compound  space group  case  theory  remark  result
ordered Mg1.5Hg0.5Au  P4/mmm, #123  (1 0 3) facet  DFT (r2SCAN)  -  electron work function 4.0 eV
B1 Ga1 O4 Pb1  Pnma, #62  neutral O vacancy  DFT (r2SCAN)  -  M_tot(with vacancy) − M_tot(pristine) 0.00 μB
Mg1 N4 Ti3  Cmmm, #65  (2 0 1) facet  RPBE  on (201), O next to Mg, H to Mg and N  RPBE energy barrier for H2O dissociation from the molecularly adsorbed state 0.28 eV; H2O dissociation TS energy (RPBE) -0.07 eV
Cu2 Hf1  I4/mmm, #139  (1 0 3) facet  DFT (r2SCAN)  -  surface energy 2.0 J m-2
Pd20 Te7  R-3, #148  -  DFT (r2SCAN)  -  volume per atom 17 Å³/atom
ZnAlSbTe  R3m  -  G₀W₀@r2SCAN (with r2SCAN's spin-orbit coupling added)  -  calculated direct QP gap (G₀W₀+SOC) 2.07 eV; calculated difference between the direct and fundamental band gaps (G0W0+SOC) 0.00 eV
anti-Ruddlesden-Popper Sr4P2O  -  -  DFT (r2SCAN)  -  volume per atom 26 Å³/atom
Hg4 Mg8 S15 Se1 Zn4  Cm, #8  (3 1 1) facet  DFT (r2SCAN)  -  surface energy 0.5 J m-2
Ge4 Ti3 Zr2  Pnma, #62  (0 3 1) facet  DFT (r2SCAN)  -  surface energy 1.9 J m-2
Rb1 S2 Y1  R-3m, #166  (10-14) facet  DFT (r2SCAN)  -  surface energy 0.4 J m-2
TaNb5C4  C2/m  neutral C vacancy, C-rich  DFT (r2SCAN)  -  defect formation enthalpy ΔHf 1.6 eV
SrIn2O4  Pnma  Fe on In's site  the study of a defect (r2SCAN, against HSE06's band edges)  -  defect formation energy at mid-gap under the most favorable growth conditions 0.65 eV
In1 Rh2 Si1  P4/mmm, #123  -  r2SCAN+rVV10  -  volume per atom 14 Å³/atom
C3 Hf2 Ta2  C2/m, #12  (2 0 1) facet  DFT (r2SCAN)  -  electron work function 3.7 eV
Ir3 Mg2 Zr1  Cmmm, #65  (1 0 0) facet  DFT (PBEsol)  -  electron work function 4.5 eV
Ni4 Sc3 Y1  R-3m, #166  -  DFT (r2SCAN)  -  volume per atom 17 Å³/atom